Calculated properties

| formula | symmetry | case | theory | remark | result |
|---|---|---|---|---|---|
| fluorinated (-111) facet of m-HfO2 (θ_F = 18.3 nm⁻²) | - | surface Hf atom (bonded to 4 F and 4 O; 2.2 Å below the adsorbate-free surface's top heavy atom) beside intact adsorbed acetic acid, coverage 0.76 per nm² | HSE06 ΔSCF on r2SCAN+rVV10 geometries | its lab check passed, but had no case like this; the surface is metastable, as it has a lower form; its calibration, in a metal, may not carry over; a bond of the surface opens; less sure for a transition metal in a compound | binding energy Eb of the hafnium 4f7/2 level with respect to the vacuum level of the surface without adsorbates (calibrated to one measured line) 24.84 eV |
| AlAs | - | O interstitial defect, neutral, 1e20 defects/cm³ | PBEsol (partly with r2SCAN force constants) + T-matrix and Boltzmann transport | the same calculation in r2SCAN missed its lab check; from a small supercell, whose images affect the defect strongly; rough, as an atom is too loosely held to be harmonic | average rate of phonon scattering by defects at 0.5 THz from bond-stiffness changes alone 0.50 ns⁻¹; average rate of phonon scattering by defects at 1 THz from bond-stiffness changes alone 0.66 ns⁻¹; average rate of phonon scattering by defects at 1.5 THz from bond-stiffness changes alone 3.5 ns⁻¹; average rate of phonon scattering by defects at 2 THz from bond-stiffness changes alone 36 ns⁻¹; average rate of phonon scattering by defects at 3 THz from bond-stiffness changes alone 40 ns⁻¹; average rate of phonon scattering by defects at 4 THz from bond-stiffness changes alone 42 ns⁻¹ |
| bare Ru(0001) | - | 1-hexyne adsorbed, 1.01 nm² cell | r2SCAN+rVV10 | - | μ_cell(after adsorption) − μ_cell(before adsorption), positive for the positive end outward 0.53 e Å; ΔΦ -0.96 eV; zero-point correction to the adsorption energy, ΔE_ZPE -0.03 eV; harmonic adsorption entropy at 250 °C and 1 bar -208 J/(mol K) |
| free pair of neutral boron and arsenic atoms | - | lowest electronic state found, spin-unrestricted | scalar-relativistic r2SCAN | - | excess of α over β electrons at an interatomic distance of 0.125 Å 0.00; excess of α over β electrons at an interatomic distance of 0.15 Å 0.00; excess of α over β electrons at an interatomic distance of 0.2 Å 0.00; excess of α over β electrons at an interatomic distance of 0.25 Å 0.00; excess of α over β electrons at an interatomic distance of 0.3 Å 0.00; excess of α over β electrons at an interatomic distance of 0.35 Å 0.00 |
| Al3Ta | I4/mmm | paired Al and Ta vacancies, D022 structure | r2SCAN | not checked against measurements; a lower path may exist | pressure derivative of the migration enthalpy, ∂Hm/∂p, for jumps within the basal plane 2.4 Å³; Vineyard attempt frequency in the basal plane 63 THz; modulus of the saddle-point imaginary phonon frequency for migration perpendicular to the c axis 1.9 THz |
| NF3 adsorbed on Si(100)-(2×1), with one OH and one H on each dimer, and every OH on the same side of the row | - | coverage 0.85 per nm², intact | ωB97M-V//r2SCAN+rVV10 | not checked against measurements; at best metastable, as a reacted form is lower in r2SCAN+rVV10 | ΔE_ads (negative means binding) -0.21 eV |
| methylated a-SiO2 (SiOCH model) with 2.8 Si-CH3 and 1.4 OH per nm² | - | reaction Ru(chd)(CO)3 → Ru(chd)(CO)2* + CO (Ru(chd)(CO)3 = tricarbonyl(1,3-cyclohexadiene)ruthenium) at a full inhibitor layer of (dimethylamino)trimethylsilane (bound by SiMe3(NMe2) + H* → SiC3H9* + C2H7N; 0.7 per nm²), 1.45 nm² cell | rev-vdW-DF2//r2SCAN+rVV10 | not checked against measurements; one patch of a glass that a learned potential made; the slab may have a lower form | transition-state energy relative to the separated reactants 1.17 eV; activation energy Ea referenced to the adsorbed state 1.75 eV; ΔE‡ shift of the TS level by the inhibitor (inhibited − uninhibited, best site on each) 0.22 eV |
| amorphous oxide of In and Zn in the atomic ratio 5:1 | - | In atom (bonded to 5 O; 3.28 Å from the defect) at an O vacancy holding two H (charge 0; as two H on metals; the missing O was bonded to 3 In; nearest metals In at 2.0 Å, In at 2.1 Å, In at 2.3 Å, In at 2.8 Å and In at 3.3 Å) | HSE06 on r2SCAN geometries | such values missed their lab check, which had only other elements; a learned potential made the glass | quadrupole coupling constant C_Q of ¹¹⁵In 181 MHz |
| unsupported 4-cation-layer slab model of the rutile (P42/mnm) TiO2 (110) surface | - | in-plane lattice relaxed, with areas as cut, bare | one-shot HSE06 on r2SCAN+rVV10 orbitals and geometries | this method missed its lab check; the k-mesh can miss a band edge | ionization energy from the bulk VBM averaged over both surfaces 8.15 eV |
| SrTiO3 (perovskite, 4 f.u.) with Er-for-Ti substitution (×2) and O vacancy (×1) | - | lowest arrangement found, stress-free, space group Pm | r2SCAN+rVV10 | not checked against measurements | maximum oxygen offset with respect to its site in the ideal structure 0.56 Å |
| gaseous B(OiPr) | - | name: isopropoxoboron | binary-encounter-Bethe (BEB) theory on Hartree-Fock orbitals with an ωB97M-V threshold | not checked against measurements | total ionisation cross section σ_ion for 70 eV electrons 10.6 Å²; total ionisation cross section σ_ion for 100 eV electrons 10.4 Å²; total ionisation cross section σ_ion for 200 eV electrons 8.40 Å²; total ionisation cross section σ_ion for 500 eV electrons 4.99 Å²; total ionisation cross section σ_ion for 1000 eV electrons 3.04 Å² |
| Mo(110) with 3.6 F per nm² on its terrace | - | etch step *MoO + *F → MoOF(g) (the Mo is an adatom, and takes F from the terrace), 1.12 nm² cell | transition-state theory on r2SCAN+rVV10 | not checked against measurements; the products lie above the transition state | lg(k/s⁻¹) for passage over the barrier at 25 °C 6.2; lg(k/s⁻¹) for passage over the barrier at 250 °C 9.1; lg(k/s⁻¹) for passage over the barrier at 600 °C 10.7 |
| V_O near the a-Al2O3/bixbyite-In2O3(001) interface | - | 2.4 Å into the bixbyite In2O3 from interface 1, at a site bonded to 4 In | HISS | one site in one model; the same calculation in HSE06 missed its lab check | charge-transition level (+2/0) above the valence band edge of bixbyite In2O3 3.45 eV |
| gas-phase dissociative ionization e⁻ + WF6(SMe2) → WF6 + Me2S⁺ + 2 e⁻ | - | - | B2GP-PLYP-D3(BJ)//ωB97X-D3(BJ) | not checked against measurements | thermodynamic threshold (T = 0 K) 8.71 eV |
| InN | P6_3mc | (10-10) Holt-type IDB, after sliding sideways from the ideal structure, repeated every 31 Å | HSE06 on r2SCAN geometries | not checked against measurements; the cell has little or no gap | computed bandgap of the fault-free crystal 0.676 eV |
| the aqueous equilibrium [TaF6]⁻ + F⁻ ⇌ [TaF7]²⁻ | - | - | r2SCAN-D4/SMD//B3LYP-D4 with no outer waters | the same calculation in ωB97M-V/SMD missed its lab check; the method's mean absolute error on like measurements is 8.8 log units | lg K for complex formation at 25 °C 9.6 |